{"compound": "Sr3BiN", "space_group": "No. 221", "system": "temperature: 900, bands: hse06, carriers: holes, doping: 19", "method": "AMSET without the carriers' screening of phonons (r²SCAN's bands fitted to HSE06's, with spin-orbit coupling)", "AMSET hole drift mobility at T = 900 K [cm²/(V s)]": 30, "second-best-axis μp at 900 K computed with AMSET [cm²/(V s)]": 30, "POP share of the total hole scattering rate at 900 K (pure crystal) [%]": 98, "polar optical phonon scattering rate of holes in the pure crystal at 900 K [per ps]": 218.8, "hole mobility at p = 10¹⁹ cm⁻³ and 900 K (AMSET) [cm²/(V s)]": 28, "AMSET electrical conductivity at 900 K for a hole concentration of 10¹⁹ cm⁻³ [S/cm]": 45}
{"compound": "WAlB", "space_group": "No. 63", "method": "DFT (PBEsol)", "atomic volume [Å³/atom]": 11.5}
{"compound": "TaC", "space_group": "P63/mmc", "method": "HSE06, intrinsic part, bands filled at 300 K", "spin-Hall conductivity (SHC) at the HSE06 level [ħ/e S/cm]": -912, "SHC for spin along the spin-current direction (HSE06) [ħ/e S/cm]": 50}
{"compound": "Sr2CaOs9Pt3Sb36", "space_group": "No. 147", "system": "temperature: 300", "method": "r2SCAN meta-GGA", "proportion of the scattering of heat-conducting phonons due to four-phonon processes at 300 K with the r²SCAN meta-GGA [%]": 22, "mean free path above which phonons carry half of the heat at 300 K (Boltzmann transport, r²SCAN) [nm]": 6.6}